DFT results

r2SCAN+rVV10 run on C₁₆H₁₁N₄O₃Re (space group P1̄, no. 2) finished: shortest C–H distance = 1.08 Å, shortest C–O distance = 1.16 Å, shortest C–N distance = 1.33 Å, shortest Re–C distance = 1.91 Å
r2SCAN run on Ba1 Sr8 (space group C2/m, no. 12) finished: bulk elastic modulus = 11 GPa
r2SCAN run on Ca1 La1 Pd6 (space group P6̄m2, no. 187) finished: interband part of Im ε(ω) at a photon energy of 3 eV = 14, interband part of Im ε(ω) at a photon energy of 5 eV = 7.9
r2SCAN+rVV10 shifted to the HSE06 gap run on I6 Pb1 Sn2 (space group R3̄m, no. 166) finished: refractive index perpendicular to the c axis at 589 nm = 2.86, n (E ∥ c, λ = 589 nm) = 2.78
HSE06 run on Rh1 Ru2 Ta1 (space group P4/mmm, no. 123) finished: theoretical band gap = 0.00 eV
r2SCAN run on Mg3ZnIn2 (space group Ibam) finished: electron occupation of the 3d subshell per zinc atom = 10, DOS-weighted average of E − E_F over occupied Zn 3d states = -7.61 eV, electron occupation of the 5s subshell per indium atom = 1.7, DOS-weighted average of E − E_F over occupied In 5s states = -5.70 eV, electron occupation of the 5p subshell per indium atom = 3.4, DOS-weighted average of E − E_F over occupied In 5p states = -2.36 eV
r2SCAN run on Pd8 Sb1 Se2 (space group C2/m, no. 12) finished: lightness (L*) = 79, a* = 1, CIE 1976 b* coordinate = 5, metric chroma C*_ab = 6
HSE06 run on Be2 Ge1 N4 Si1 (space group I4̄, no. 82) finished: theoretical direct gap E_g^dir = 4.83 eV, theoretical band gap with SOC = 4.70 eV
r2SCAN run on YCo4Zn8 (space group I4/mmm) finished: electron occupation of the 4d subshell per yttrium atom = 2.7, DOS-weighted average of E − E_F over occupied Y 4d states = -2.60 eV, electron occupation of the 3d subshell per cobalt atom = 8.0, DOS-weighted average of E − E_F over occupied Co 3d states = -2.25 eV, electron occupation of the 3d subshell per zinc atom = 10, DOS-weighted average of E − E_F over occupied Zn 3d states = -7.50 eV
r2SCAN+rVV10 run on C₁₆H₁₇NO₂ (space group P1̄, no. 2) finished: electron occupation of the 2p subshell per nitrogen atom = 3.3, barycentre of the filled part of the N 2p band referenced to the valence band edge E_v = -6.24 eV
r2SCAN+U run on AgNiAuO4 (space group Imma) finished: K/μ = 5.18, v_l = 4.58 km s⁻¹, transverse sound velocity = 1.80 km s⁻¹, Debye sound velocity v_D = 2.03 km s⁻¹, characteristic Debye temperature Θ = 262 K, minimal lattice thermal conductivity (k_min) = 0.85 W/m·K
HSE06 run on C₁₅H₁₂CdN₄O₄ (space group P1̄, no. 2) finished: theoretical band gap = 4.24 eV
r2SCAN run on B4 Fe1 Sc1 (space group Pbam, no. 55) finished: lightness (L*) = 72, a* = 2, CIE 1976 b* coordinate = 0.00, metric chroma C*_ab = 2
r2SCAN run on In8 Pd4 Sr1 (space group I4/mmm, no. 139) finished: spectral extent of optical hyperbolicity = 0.00 eV, average interband contribution to Im(ε) in the 800–2500 nm range = 45
r2SCAN+rVV10 shifted to the HSE06 gap run on Cd2 Se1 Te3 Zn2 (space group C2, no. 5) finished: refractive index at 589 nm in a direction 13° from the a axis = 2.97, refractive index along the b axis at 589 nm = 3.00, 589 nm refractive index for polarization 14° off the c-axis = 3.00
r2SCAN run on Li2 Mo1 O4 (space group R3̄, no. 148) finished: energy above the convex hull = 0.0 meV/atom, E_coh = 5.20 eV atom⁻¹, crystal density = 3.07 g/cm^3; vs measured: density = 3.03 g/cm³ (single crystal)
r2SCAN run on VW (space group Cmmm) finished: stiffness coefficient c44 = 109 GPa, stiffness coefficient c55 = 80.7 GPa, stiffness coefficient c66 = 50.2 GPa
r2SCAN+U+rVV10 run on Cl6 K1 Mn1 Rb2 (space group P2₁/c, no. 14) finished: E_form = -1.87 eV atom⁻¹
r2SCAN run on Sr2Ga3Al5 (space group P-4m2) finished: volume per atom = 21.5 A^3/atom
r2SCAN run on Be1 Cd1 Se2 (space group Pmc2₁, no. 26) finished: shortest Be–Se distance = 2.23 Å, shortest Cd–Se distance = 2.63 Å
r2SCAN run on Ag2 As2 Hf1 O6 (space group C2/m, no. 12) finished: volume per atom = 16.9 A^3/atom
r2SCAN+rVV10 run on C₁₆H₁₅NO₅S (space group P1̄, no. 2) finished: energy above the convex hull = 237 meV/atom, E_coh = 5.00 eV atom⁻¹, crystal density = 1.51 g/cm^3
r2SCAN run on Al5 Co4 Rh1 (space group P4/mmm, no. 123) finished: shortest Co–Al distance = 2.46 Å, shortest Rh–Al distance = 2.56 Å
r2SCAN+rVV10 run on C₁₃H₁₅NO₆ (space group P1̄, no. 2) finished: electron m* (∥ a) = 6.4 m_e